Calculated properties

* BaCaPb(101) slab (P4/nmm), film thickness 13.3 Å: PBEsol γ_surf 0.8 J m-2
* ScIrSn(10-10) slab (P-62m), film thickness 13.0 Å: r2SCAN+D3(BJ) γ_surf 1.9 J m-2
* BaIrNiAs2 (I-4m2), (100) surface, 10.0 Å film: MACE-MPA-0 (machine-learned potential) γ_surf 0.7 J m-2
* MgCd3SSe3(010) slab (Cm), film thickness 6.4 Å: HSEsol (remark: doubtful: it includes the strain energy of another functional's geometry) γ_surf 0.4 J m-2
* Ti5Co6Cu(001) slab (Immm), film thickness 18.1 Å: HSE06 (remark: doubtful: it includes the strain energy of another functional's geometry) γ_surf 2.5 J m-2
* HfPdAgIn (F-43m), (110) surface, 4.7 Å film: PBEsol γ_surf 1.3 J m-2
* CaAu2Si2(100) slab (I4/mmm), film thickness 6.5 Å: TM (remark: doubtful: it includes the strain energy of another functional's geometry) γ_surf 1.2 J m-2
* La4Ag3Cu (P4/mmm), (110) surface, 7.8 Å film: HSE06 (remark: doubtful: it includes the strain energy of another functional's geometry) γ_surf 0.8 J m-2